## BaBi2O4 in C2/m
G0W0 with spin-orbit coupling results
calculated band gap: 4.02 eV